At the r2SCAN+D3(BJ)-ATM level, Al2Ti5C2N (R-3m, rhombohedral) shows a DOS within ~0.4 eV of E_F of 0.372 states/eV per atom.
At the r2SCAN level, Ni substituting for Pd (site 3 of 7) in Pd13Cu3 (Amm2) (1 in 26) shows a DOS within ~0.4 eV of E_F of 1.208 states/eV per atom, a spin polarization near E_F of -20.40 %, a net spin magnetization integrated over the cell of 6.021 μB and a maximum spin magnetic moment on a single atom of 1.159 μB.
At the TM level, PbSnMo6 (Pm-3, cubic) shows a DOS within ~0.4 eV of E_F of 0.605 states/eV per atom.
At the LDA (VWN) level, a Lu dopant on an In site in BiIn (P4/nmm, tetragonal) (25% Lu) shows a DOS within ~0.4 eV of E_F of 0.515 states/eV per atom.
According to AM05, Zn4Cu5Ag (P4/mmm, tetragonal) (remark: doubtful) has a DOS within ~0.4 eV of E_F of 0.233 states/eV per atom.
According to PBEsol, Ni8Co2MnFe (P-31m, trigonal) has a DOS within ~0.4 eV of E_F of 1.223 states/eV per atom, a spin polarization near E_F of -36.36 %, a G_VRH of 102.2 GPa, a VRH Young's modulus of 264.6 GPa, an elastic stiffness constant C11 of 353.3 GPa and an elastic stiffness constant C12 of 157.3 GPa.
According to AM05, SnCu2MgSe4 (P-42m, tetragonal) (remark: doubtful: the average over energy may be far from the value at the Fermi level itself, and can even change the other way) has a DOS within ~0.4 eV of E_F of 0.249 states/eV per atom.
At the PBEsol level, AlZn2SrGe (C2, monoclinic) shows a DOS within ~0.4 eV of E_F of 0.229 states/eV per atom.
According to LDA, a neutral Na vacancy in NaTi2O4 (Fd-3m) (28-atom cell) has a DOS within ~0.4 eV of E_F of 0.317 states/eV per atom.
At the HSE06 level, a neutral Sr interstitial in SrPtCuZn (R3m) (32-atom cell) shows a DOS within ~0.4 eV of E_F of 0.323 states/eV per atom.
According to HISS, a neutral Cu-on-Au antisite defect (next to 1 Cu, 4 In and 3 Sn) in SnIn2CuAu2 (R3m, rhombohedral) (24-atom cell) has a DOS within ~0.4 eV of E_F of 0.291 states/eV per atom.
According to r2SCAN, a neutral Mg vacancy (next to 10 Mg, 1 Si and 1 Zn) in Mg14ZnSi (P-6m2) (32-atom cell) has a DOS within ~0.4 eV of E_F of 0.374 states/eV per atom.
According to r2SCAN, AgGdGe (P-62m, hexagonal) has a DOS within ~0.4 eV of E_F of 0.177 states/eV per atom, a spin polarization near E_F of 8.91 % and a maximum spin magnetic moment on a single atom of 7.092 μB.
According to PBEsol, a Ge dopant on an In site in In2Sc2La2O (I4/mmm, tetragonal) (1 in 10) has a DOS within ~0.4 eV of E_F of 0.710 states/eV per atom.
At the PBEsol level, a Pt dopant on a S site (site 2 of 3) in Cu2C3S3 (P-1, triclinic) (1 in 12) shows a DOS within ~0.4 eV of E_F of 0.253 states/eV per atom.
According to OFR2, ordered Sn0.5Si0.125Ge0.375 (P3m1, trigonal) has a DOS within ~0.4 eV of E_F of 0.051 states/eV per atom.
At the SG4 level, a neutral In-on-Sr antisite defect in In3Mg5Sr2 (P-4m2, tetragonal) (30-atom cell) shows a DOS within ~0.4 eV of E_F of 0.470 states/eV per atom.
According to LDA, ordered Ge0.5SiSn0.5C (P6_3mc, hexagonal) (remark: doubtful) has a DOS within ~0.4 eV of E_F of 0.122 states/eV per atom.
At the BEEF-vdW level, AlHf3C (Cmcm, orthorhombic) shows a DOS within ~0.4 eV of E_F of 0.561 states/eV per atom.
At the rev-vdW-DF2 level, a neutral In vacancy defect (site 3 of 8) in In8Au5Sb2 (Cm, monoclinic) (45-atom cell) (remark: doubtful) shows a DOS within ~0.4 eV of E_F of 0.355 states/eV per atom.
At the r2SCAN level, a Mn dopant on a Ni site (site 3 of 7) in Ni7IrGeSi7 (Pm, monoclinic) (14.3% Mn) shows a DOS within ~0.4 eV of E_F of 0.271 states/eV per atom.
At the BEEF-vdW level, HfZr3N4 (P-6m2) shows a DOS within ~0.4 eV of E_F of 0.280 states/eV per atom.
According to r2SCAN+rVV10, a W dopant on a Mo site in beta-MoB2 (1 in 8) has a DOS within ~0.4 eV of E_F of 0.280 states/eV per atom.
At the r2SCAN+D3(BJ)-ATM level, a neutral P-on-As antisite (site 1 of 2) in Y8As4PSe3 (R-3m) (32-atom cell) shows a DOS within ~0.4 eV of E_F of 0.281 states/eV per atom.
At the N12-SX level, Cd substituting for In (site 1 of 2) in In3Te4 (R-3m) (1 in 12) (remark: doubtful) shows a DOS within ~0.4 eV of E_F of 0.174 states/eV per atom.
According to PBEsol, a Hg dopant on a Ga site (12-fold site) in Ga3Y7N2 (P2/m, monoclinic) (1 in 6) has a DOS within ~0.4 eV of E_F of 0.519 states/eV per atom.
At the HSE06 level, a neutral Nb vacancy defect (site 1 of 2) in ordered Ta0.2Nb0.8C (R-3m, rhombohedral) (40-atom cell) shows a DOS within ~0.4 eV of E_F of 0.257 states/eV per atom.
At the LAK level, Al3Cu6Co (P3m1, trigonal) shows a DOS within ~0.4 eV of E_F of 0.321 states/eV per atom, a spin polarization near E_F of -15.19 % and a maximum spin magnetic moment on a single atom of 1.571 μB.
According to HSE06, an Al dopant on a Ge site (next to 3 Cu and 6 Sc) in CuScGe (P31m, trigonal) (1 in 9) has a DOS within ~0.4 eV of E_F of 0.200 states/eV per atom.
At the N12 level, D0c AlPt3 shows a DOS within ~0.4 eV of E_F of 0.528 states/eV per atom.
At the r2SCAN level, Ru at a substitutional site in face-centered cubic Au (1 in 27) shows a DOS within ~0.4 eV of E_F of 0.417 states/eV per atom.
At the r2SCAN+SOC level, Sn3Zr5P (P6_3/mcm, hexagonal) shows a DOS within ~0.4 eV of E_F of 0.489 states/eV per atom.